DFT results

WC predicts that SnSi4C3Ge2 (R3m, rhombohedral) (at 2 GPa) has a density of states N(E) averaged over approximately EF ± 0.2 eV of 0.126 states/eV per atom.

revPBE predicts that PbSrNb2O6 (I-42m, tetragonal) has a density of states N(E) averaged over approximately EF ± 0.2 eV of 0.327 states/eV per atom.

PBEsol predicts that ordered Zr0.5Hf0.5N (R-3m, rhombohedral) has a density of states N(E) averaged over approximately EF ± 0.2 eV of 0.315 states/eV per atom and a mean Fermi velocity ⟨vF⟩ of 8.641 10⁵ m/s.

r2SCAN predicts that Pb2SbF (P4/mmm, tetragonal) has a density of states N(E) averaged over approximately EF ± 0.2 eV of 0.266 states/eV per atom and a mean Fermi velocity ⟨vF⟩ of 5.848 10⁵ m/s.

PBE predicts that PdFeZn2 (P4/mmm, tetragonal) has a density of states N(E) averaged over approximately EF ± 0.2 eV of 0.483 states/eV per atom, a mean Fermi velocity ⟨vF⟩ of 4.713 10⁵ m/s, an electron spin polarization in an energy window around EF of -46.74 % and a maximum spin magnetic moment on a single atom of 2.341 μB.

PBEsol predicts that Sr2NbSnO6 (P4/mmm) (at 2.5 GPa) has a density of states N(E) averaged over approximately EF ± 0.2 eV of 0.410 states/eV per atom.

LDA predicts that AuAg3In (R3m, rhombohedral) (-3% biaxial strain in the (0001) plane) has a density of states N(E) averaged over approximately EF ± 0.2 eV of 0.263 states/eV per atom.

PBEsol predicts that a sheet of FeGaO2Cl2 (remark: not the ground state) has a density of states N(E) averaged over approximately EF ± 0.2 eV of 0.493 states/eV per atom, an electron spin polarization in an energy window around EF of -32.15 % and a maximum spin magnetic moment on a single atom of 3.686 μB.

r2SCAN predicts that Hf3ZrCN3 (Amm2) has a density of states N(E) averaged over approximately EF ± 0.2 eV of 0.269 states/eV per atom.

LDA gives NbTi3Si2Ge2 (Pmmm, orthorhombic) (+2% uniaxial strain along [001]) a density of states N(E) averaged over approximately EF ± 0.2 eV of 0.634 states/eV per atom, a strain energy of 2.451 meV per atom and a σ (uniaxial, tension positive) of 2.457 GPa.

PBE gives PtAgCu2 (R-3m, rhombohedral) (+0.8% uniaxial strain along [0001]) a density of states N(E) averaged over approximately EF ± 0.2 eV of 0.372 states/eV per atom and a σ (uniaxial, tension positive) of 1.440 GPa.

PBE predicts that TiNi2Al (Fm-3m) has a density of states N(E) averaged over approximately EF ± 0.2 eV of 0.875 states/eV per atom and a mean Fermi velocity ⟨vF⟩ of 3.032 10⁵ m/s.

r2SCAN predicts that Ag4PdCuSn2 (Pm) (+1.5% biaxial strain in the (001) plane, other dimensions held) has a density of states N(E) averaged over approximately EF ± 0.2 eV of 0.294 states/eV per atom.

PBEsol predicts that ordered Si0.5Ge0.25Sn0.25 (R3m, rhombohedral) (-0.5% uniaxial strain along [0001]) has a density of states N(E) averaged over approximately EF ± 0.2 eV of 0.058 states/eV per atom.

AM05 predicts that InGa2SbBi2 (P3m1, trigonal) has a density of states N(E) averaged over approximately EF ± 0.2 eV of 0.072 states/eV per atom.

PBE predicts that ordered Ta0.4Nb0.6C (R-3m, rhombohedral) (+1% biaxial strain in the (0001) plane, other dimensions held) has a density of states N(E) averaged over approximately EF ± 0.2 eV of 0.382 states/eV per atom, a strain energy of 4.739 meV per atom and an average in-plane stress (tensile positive) of 7.011 GPa.

r2SCAN predicts that WMoCSi (P3m1) has a density of states N(E) averaged over approximately EF ± 0.2 eV of 0.314 states/eV per atom and a mean Fermi velocity ⟨vF⟩ of 4.616 10⁵ m/s.

PBE gives Tb3Al (Pm-3m) (-1% uniaxial strain along [111]) a density of states N(E) averaged over approximately EF ± 0.2 eV of 4.152 states/eV per atom, a mean Fermi velocity ⟨vF⟩ of 0.784 10⁵ m/s, an electron spin polarization in an energy window around EF of -72.13 %, a maximum spin magnetic moment on a single atom of 5.742 μB, a strain energy of 0.667 meV per atom and a σ (uniaxial, tension positive) of -0.867 GPa.

PBE predicts that MgFeO3 (R-3, rhombohedral) (-1% biaxial strain in the (0001) plane) (remark: doubtful: the average over energy may be far from the value at the Fermi level itself, and can even change the other way) has a density of states N(E) averaged over approximately EF ± 0.2 eV of 0.589 states/eV per atom.

PBEsol predicts that SnZn4SSe4 (C2/m, monoclinic) has a density of states N(E) averaged over approximately EF ± 0.2 eV of 0.107 states/eV per atom.

LDA predicts that TiMoS3Se (P3m1, trigonal) (-1.5% uniaxial strain along [11-20]) has a density of states N(E) averaged over approximately EF ± 0.2 eV of 0.232 states/eV per atom, a strain energy of 1.736 meV per atom and a σ (uniaxial, tension positive) of -1.958 GPa.

rVV10 gives L12 Cu3Ag (Pm-3m, cubic) (+1% biaxial strain in the (001) plane) a density of states N(E) averaged over approximately EF ± 0.2 eV of 0.281 states/eV per atom.

LDA gives VNbO4 (Cmmm, orthorhombic) a density of states N(E) averaged over approximately EF ± 0.2 eV of 0.583 states/eV per atom and an electron spin polarization in an energy window around EF of 71.61 %.

r2SCAN gives B19 WIr (remark: doubtful: the k-mesh, or the interpolation on it, may be too coarse) a density of states N(E) averaged over approximately EF ± 0.2 eV of 0.584 states/eV per atom and a mean Fermi velocity ⟨vF⟩ of 5.699 10⁵ m/s.